DFT results

At the PET-OMat-S (machine-learned potential) level, La3V3Tl2C2 (P-4m2) shows a ΔEf of 0.10 eV atom⁻¹. According to DFT-r2SCAN, CNNbTa (No. 123) has a ΔEf of -0.89 eV atom⁻¹. At the PBE+D3(BJ) level, NbS8W3 (No. 63) shows a ΔEf of -1.01 eV atom⁻¹. At the r²SCAN+rVV10 level, GaInSb2 (No. 156) shows a ΔEf of -0.17 eV atom⁻¹. According to rVV10, WZr3S2Se6 (P3m1) has a ΔEf of -1.01 eV atom⁻¹. At the MACE-MPA-0 (machine-learned potential) level, Cd5HgSe6 (P-3m1) shows a ΔEf of -0.41 eV atom⁻¹. According to MACE-MPA-0 (machine-learned potential), MoAg (Pm-3m) has a ΔEf of 0.96 eV atom⁻¹. According to optB88-vdW, CoCu2Pt (No. 160) has a ΔEf of 0.04 eV atom⁻¹. According to DFT-PBE, LaCrSb3 (Pbcm) has a ΔEf of -0.51 eV atom⁻¹. According to DFT-PBE, MoTe4V (No. 187) (remark: doubtful: it includes the strain energy of another functional's geometry) has a ΔEf of -0.27 eV atom⁻¹. At the DFT (LDA) level, NSr2 (No. 166) shows a ΔEf of -1.02 eV atom⁻¹. According to PET-OMat-S (machine-learned potential), Ag3Al3Ni (No. 8) has a ΔEf of -0.19 eV atom⁻¹. At the PET-OMat-S+D3(BJ) (machine-learned potential) level, AlGa2N3 (No. 186) shows a ΔEf of -0.92 eV atom⁻¹. At the DFT-PBEsol level, MgLaLuS4 (I4mm) shows a ΔEf of -1.66 eV atom⁻¹. According to r²SCAN+D4, GaBPAs (P3m1) has a ΔEf of -0.05 eV atom⁻¹. According to DFT-PBEsol, C5Sb6Se5 (No. 8) has a ΔEf of 0.70 eV atom⁻¹.